Calculated properties

When a neutral Si vacancy in SiGe7 in Cm (32-atom cell) is calculated with GGA-PBE, the density of states within about 0.4 eV of the Fermi energy is 0.146 states/eV per atom.

We ran rev-vdW-DF2 on the C_i⁰ defect in Hf2ZrNbN4 in Cmmm, orthorhombic (supercell size: 32 atoms) and found that its density of states within about 0.4 eV of the Fermi energy is 0.320 states/eV per atom.

When Si4Ge3C in P-43m, cubic is calculated with GGA-PBE, the density of states within about 0.4 eV of the Fermi energy is 0.101 states/eV per atom and the mixing energy relative to SiC and SiGe in the F-43m structure is 268.6 meV/atom.

We ran r²SCAN+rVV10 on Co3NiSi2 in P21/m and found that its density of states within about 0.4 eV of the Fermi energy is 0.779 states/eV per atom.

When Co2NiSi6 in P-3m1, trigonal is calculated with GGA-PBE, the density of states within about 0.4 eV of the Fermi energy is 0.240 states/eV per atom.

When the Sr_Sc defect in ScCu2N2Cl in P-6m2, hexagonal (1/4 substitution) is calculated with r²SCAN, the density of states within about 0.4 eV of the Fermi energy is 0.775 states/eV per atom.

We ran PBE+D4 on L12-ordered Au3Cu and found that its density of states within about 0.4 eV of the Fermi energy is 0.302 states/eV per atom.

When the Mo_S⁰ defect (site 4 of 4) in ordered NbW0.5Mo0.5S4 in Pmm2, orthorhombic (supercell size: 24 atoms) is calculated with GFN1-xTB (tight binding) (remark: doubtful: the average over energy may be far from the value at the Fermi level itself, and can even change the other way), the density of states within about 0.4 eV of the Fermi energy is 0.784 states/eV per atom.

When a vanadium-for-Re substitution in cubic ReO3 in Pm-3m, cubic (1/8 substitution) is calculated with r²SCAN+SOC (remark: doubtful: the k-mesh, or the interpolation on it, may be too coarse), the density of states within about 0.4 eV of the Fermi energy is 0.204 states/eV per atom.

When ordered Cu3Sn0.5Si0.25Ge0.25 in Fmm2, orthorhombic is calculated with rSCAN, the density of states within about 0.4 eV of the Fermi energy is 0.247 states/eV per atom.

We ran revTPSS on MgAl2 in Cmcm, orthorhombic and found that its density of states within about 0.4 eV of the Fermi energy is 0.419 states/eV per atom.

When the V_Ti⁰ defect in TiSnTaS6 in P3m1, trigonal (supercell size: 36 atoms) is calculated with SCAN, the density of states within about 0.4 eV of the Fermi energy is 0.377 states/eV per atom.

We ran DFT-LDA on the Mo_Ru⁰ defect in V2MoRu in Fm-3m, cubic (supercell size: 32 atoms) and found that its density of states within about 0.4 eV of the Fermi energy is 0.624 states/eV per atom.

When ZrAl3-type MgPd3 is calculated with GGA-PBE (remark: doubtful), the density of states within about 0.4 eV of the Fermi energy is 0.717 states/eV per atom.

We ran GGA-PBE on TiCrC2 in R-3m, rhombohedral (remark: doubtful) and found that its density of states within about 0.4 eV of the Fermi energy is 0.589 states/eV per atom.

We ran PBEsol+D3(BJ) on the V_Ca⁰ defect in cubic Laves phase CaAl2 (supercell size: 24 atoms) and found that its density of states within about 0.4 eV of the Fermi energy is 0.541 states/eV per atom.

When the V_Ge⁰ defect in Ti5Ge3 in P63/mcm, hexagonal (supercell size: 32 atoms) is calculated with r²SCAN, the density of states within about 0.4 eV of the Fermi energy is 0.790 states/eV per atom.

When Ge substituting for Al in MgAl in R-3m (1 in 16) is calculated with r²SCAN, the density of states within about 0.4 eV of the Fermi energy is 0.410 states/eV per atom.

When SrHg in R-3m, rhombohedral is calculated with r²SCAN, the density of states within about 0.4 eV of the Fermi energy is 0.626 states/eV per atom.

When HfZrN2 in P4/mmm is calculated with r²SCAN, the density of states within about 0.4 eV of the Fermi energy is 0.312 states/eV per atom and the mixing energy relative to HfN and ZrN in the Fm-3m structure is 4.422 meV/atom.

We ran GGA-PBE on the As_Si defect (5-fold site) in CaIn2Si2 in P2, monoclinic (1/12 substitution) and found that its density of states within about 0.4 eV of the Fermi energy is 0.196 states/eV per atom.

We ran GGA-PBEsol on Sc2MnAlC in P4/mmm, tetragonal and found that its density of states within about 0.4 eV of the Fermi energy is 0.435 states/eV per atom.

When HfZr5N6 in P-6m2, hexagonal is calculated with vdW-DF-cx, the density of states within about 0.4 eV of the Fermi energy is 0.276 states/eV per atom.

We ran GGA-PBEsol on the Bi_Si defect in β-tin Si (1/32 substitution) and found that its density of states within about 0.4 eV of the Fermi energy is 0.353 states/eV per atom.